Zn4Te3S (space group P-43m), -1.6% biaxial strain in the (001) plane
functional: rSCAN
hole mass (harmonic mean over directions): 0.252 m_e